First-principles data

Pr3BiTe3 [R3c, No. 161] by PBE (remark: 4f moments left out) -> net spin moment 0.00 μB per atom
LiCuO2 [P21/c, No. 14] by r2SCAN -> net spin moment 0.00 μB per atom
CeVB4 [P6/mmm, No. 191] by r2SCAN -> net spin moment 0.00 μB per atom
Cs2NbVBr6 [P-3m1, No. 164] by r2SCAN+U -> net spin moment 0.60 μB per atom
LiLa3NI3 [P-31m, No. 162] by r2SCAN+rVV10 -> net spin moment 0.00 μB per atom
Fe3MoO6 [R-3, No. 148] by r2SCAN+U -> net spin moment 0.00 μB per atom
Ta2Be3Al [P63/mmc] by r2SCAN -> net spin moment 0.00 μB per atom
Ga2Ti7O6 [C2/m, No. 12] by r2SCAN+rVV10 -> net spin moment 0.00 μB per atom
KFeO3 [P63/mmc] by r2SCAN+U -> net spin moment 0.00 μB per atom
Li2BeCl4 [I-42m, No. 121] by r2SCANh -> net spin moment 0.00 μB per atom
zinc-blende MgS by HSE06 -> net spin moment 0.00 μB per atom
GdNi5H3 [P31m, No. 157] by r2SCAN -> net spin moment 0.00 μB per atom